Calculations on splitting of chemisorbed CCN into adsorbed C2 and a nitrogen adatom on Si-terminated MoSi2(112) with the tetragonal structure with rev-vdW-DF2 (remark: this method missed its lab check; a much lower path may exist) yield an activation energy from the adsorbed reactant of 1.72 eV.
Calculations on copper in an interstitial position (Cu_i) in alpha-quartz SiO2 in P3221 (total spin moment of 1 μB in the 0 charge state and 0 μB in the -1 charge state, with a metastable structure in the -1 charge state) with r2SCAN meta-GGA (remark: one charge is never the lowest (negative U); such values missed their lab check) yield a relaxation energy in charge state 0, from the equilibrium geometry of charge state -1 of 1.39 eV, a mean number of phonons emitted (Huang–Rhys factor) on relaxing in charge state 0 from the charge -1 geometry of 41, a 1D effective phonon energy ħΩ, charge 0, 0/-1 CCD of 27 meV, a relaxation energy in charge state -1, from the equilibrium geometry of charge state 0 of 1.44 eV, a mean number of phonons emitted (Huang–Rhys factor) on relaxing in charge state -1 from the charge 0 geometry of 39 and a 1D effective phonon energy ħΩ, charge -1, 0/-1 CCD of 31 meV.